Compound, Symmetry, Case, Theory, Remark, Result
Al4Ca2PdZn3, P-4m2, "neutral vacancy on the aluminum sublattice (V(Al)) (site 1 of 3), supercell size: 30 atoms, reference: pure elements", r²SCAN, -, defect formation energy 1.8 eV
LaAuS2, Pmma, "(001) surface, 17.3 Å film", HISS, -, calculated smallest direct gap 1.521 eV
Ba6GaSb2, P-62m, -, PET-MAD-S 1.6 (machine-learned potential), -, volume 42 Å³ per atom
orthorhombic cadmium stannate, -, "tin-site gold (Au(Sn)), 1 out of 4", HSE06, doubtful: the cell isn't fully relaxed, calculated widest gap near the Fermi level 0.806 eV; calculated gap between filled and empty levels 0.806 eV; net spin moment of the cell 1 μB; largest spin moment on one atom 0.399 μB
Mo2Nb3W, Cmmm, "neutral niobium antisite on the molybdenum site (Nb(Mo)), 24 atoms per supercell", PBEsol, -, density of states within about 0.4 eV of the Fermi level 0.730 states/eV per atom
Ta2NiAl3, R-3m, "Si substituting for Al, 1 in 12", HSE06, -, density of states within about 0.4 eV of the Fermi level 0.339 states/eV per atom
C4N3OTi8, R-3m, "carbon-site boron (B(C)) (site 1 of 2), 1 out of 8", OFR2, -, density of states within about 0.4 eV of the Fermi level 0.334 states/eV per atom
(11-20) As3B5PSb surface, R3m, 3.4 Å thick, r²SCAN, -, mean distance to the nearest neighbour 1.960 Å; distance between the film's outermost nuclei 2.578 Å; shortest distance between two atoms 1.837 Å